{"compound": "Al3B5Sb8", "space_group": "P3m1", "method": "PET-OMAD-S (machine-learned potential)", "remark": "doubtful: it includes the strain energy of another functional's geometry", "E_f [eV/atom]": 0.43}
{"compound": "delafossite AgAlO2", "space_group": "R-3m", "method": "GGA-PBE", "E_f [eV/atom]": -1.98}
{"compound": "AuAg2AsCl6", "space_group": "Fm-3m", "method": "WC", "remark": "doubtful: it includes the strain energy of another functional's geometry", "E_f [eV/atom]": -0.24}
{"compound": "TiRbOSe", "space_group": "Pmm2", "method": "GGA-PBE", "E_f [eV/atom]": -1.55}